First-principles data

* Mg2Y3Sc (P4/mmm), +3% uniaxial strain along [100]: DFT (PBEsol) average volume per atom 27.0 Å³ per atom
* LiN3 (I4/mcm): DFT (PBEsol) me* 1.00 m_e